compound  system  functional  remark  Bader effective charge of the Nb being attacked [e]  Bader charge on the leaving O atom [e]  q_Bader(attacking H of the molecule) [e]  transferred-H Bader charge [e]
non-crystalline Nb2O5  reaction Nb-O + H2 → Nb-H + H-O of one molecule with one Nb-O bond, pre-reaction complex at one 3.99 Å bond chosen for its low TS energy, attacked Nb coordinated by 6 O, leaving O by 2 Nb at 55° and 167° to that bond  r²SCAN+rVV10  a learned potential made the glass; other bonds change too  2.81  -1.05  0.02  0.01